Simulation summary

tetragonal Al1 Cu1 Pd2 (P4/mmm, tetragonal), in the unit cell of Pd₂CuIn / DFT (r2SCAN) / near-Fermi-level density of states (DOS, window half-width ≈ 0.2 eV) 0.210 states/eV per atom / mean magnitude of the group velocity on the Fermi surface 5.764 10⁵ m/s
tetragonal Mn3 Rh1 Ti4 (P4/mmm, tetragonal), uniaxial [110] strain of -4.5% / r2SCAN-L (remark: doubtful: the average over energy may be far from the value at the Fermi level itself, and can even change the other way) / near-Fermi-level density of states (DOS, window half-width ≈ 0.2 eV) 0.841 states/eV per atom
trigonal C1 Cl2 Er2 (P3̄m1, trigonal) / rVV10 / theoretical Eg 0.28 eV
MoSn2Se3Te3 (P3m1) / PET-OMat-S (machine-learned potential) (remark: doubtful: it includes the strain energy of another functional's geometry) / formation energy per atom -0.17 eV per atom